Crystal & Symmetry & System & Functional & Remark & Result \\
\hline
Pb₂CaMoO₆ & C2/m & - & HSE06 & - & lowest optical phonon at the zone centre (negative if imaginary) -50.56 cm⁻¹ \\
CuIn3N2S2 & P-4m2 & - & SevenNet-l3i5 (machine-learned potential) & - & lowest optical phonon at the zone centre (negative if imaginary) 64.78 cm⁻¹ \\
Co₅Pd & P-3m1 & - & r²SCAN & - & lowest optical phonon at the zone centre (negative if imaginary) 66.94 cm⁻¹ \\
K2LiAlH6 & Fm-3m & +0.8% biaxial strain in the (001) plane & PBEsol & - & lowest optical phonon at the zone centre (negative if imaginary) 149.2 cm⁻¹; mean electronic relative permittivity 3.663; long-wavelength refractive index (mean over directions) 1.914; birefringence (extraordinary less ordinary index) -0.008 \\
Nb₅Ir & Cmmm & - & HSE06 & - & lowest optical phonon at the zone centre (negative if imaginary) 105.2 cm⁻¹ \\
Pb₃SnSTe₃ & R3m & -1% uniaxial strain along [0001] & r²SCAN & - & lowest optical phonon at the zone centre (negative if imaginary) -26.55 cm⁻¹ \\
Hf₃MoSi₂ & Cmmm & - & PET-OMAD-S (machine-learned potential) & - & lowest optical phonon at the zone centre (negative if imaginary) 100.6 cm⁻¹ \\
HfMoSi₂C₄ & P3m1 & +1% biaxial strain in the (0001) plane & PBEsol & - & lowest optical phonon at the zone centre (negative if imaginary) 36.60 cm⁻¹ \\
Nb₂Pd₃ & Immm & +1.5% uniaxial strain along [010] & MACE-MPA-0 (machine-learned potential) & - & lowest optical phonon at the zone centre (negative if imaginary) 63.33 cm⁻¹ \\
SrAu₂GeS₂Se₂ & C2 & on the lattice of SrAg2GeS2Se2 & PET-OMat-S (machine-learned potential) & - & lowest optical phonon at the zone centre (negative if imaginary) 30.02 cm⁻¹ \\
Sc₂HfAu & P4/mmm & - & PBEsol & - & lowest optical phonon at the zone centre (negative if imaginary) 81.18 cm⁻¹ \\
MgZn3S2Te2 & Amm2 & - & PET-OMAD-S (machine-learned potential) & - & lowest optical phonon at the zone centre (negative if imaginary) 48.14 cm⁻¹ \\
Sn₃Si₆C & Imm2 & at 4 GPa & r²SCAN & - & lowest optical phonon at the zone centre (negative if imaginary) 54.54 cm⁻¹ \\
La2PdCuGe2 & P-6m2 & +0.8% uniaxial strain along [1-100] & HSE06 & - & lowest optical phonon at the zone centre (negative if imaginary) 35.48 cm⁻¹ \\
KH₂I & Pmmn & - & SevenNet-l3i5+D3(BJ) (machine-learned potential) & doubtful: it relaxed to a cell whose proportions differ from the given one's by over 8% & lowest optical phonon at the zone centre (negative if imaginary) -103.2 cm⁻¹ \\
Pb₂Cd₂S₃Te & Pm & - & LDA & - & lowest optical phonon at the zone centre (negative if imaginary) 20.94 cm⁻¹ \\
Pd₂AgAs & Fm-3m & - & MACE-MPA-0 (machine-learned potential) & - & lowest optical phonon at the zone centre (negative if imaginary) 56.84 cm⁻¹ \\
TiNbMoZn & P4mm & -3% uniaxial strain along [001] & PBEsol & - & lowest optical phonon at the zone centre (negative if imaginary) 153.5 cm⁻¹ \\
Pt₃Ni₂Ag & P4/mmm & - & EAM (force field) & - & lowest optical phonon at the zone centre (negative if imaginary) 52.67 cm⁻¹ \\
RbScTe₂ & P6₃/mmc & +1.6% biaxial strain in the (0001) plane, other dimensions held & PBEsol & - & lowest optical phonon at the zone centre (negative if imaginary) 30.28 cm⁻¹; mean electronic relative permittivity 8.149; long-wavelength refractive index (mean over directions) 2.855 \\
LaScIn₂O₆ & R-3 & +1.6% uniaxial strain along [11-20] & PBEsol & - & lowest optical phonon at the zone centre (negative if imaginary) 103.5 cm⁻¹; mean electronic relative permittivity 4.271; long-wavelength refractive index (mean over directions) 2.067 \\
NiAgSn & I4/mmm & - & r²SCAN & - & lowest optical phonon at the zone centre (negative if imaginary) 72.35 cm⁻¹ \\
Ga₂Al₄AsSb₅ & P3m1 & - & PBEsol & - & lowest optical phonon at the zone centre (negative if imaginary) 29.91 cm⁻¹ \\
BaZnO₂ & Cmcm & +1% biaxial strain in the (010) plane & PBEsol & - & lowest optical phonon at the zone centre (negative if imaginary) 67.41 cm⁻¹; mean lattice thermal conductivity at 300 K 3.871 W/(m K); mean lattice thermal conductivity at 300 K with a single isotope of each element 3.890 W/(m K) \\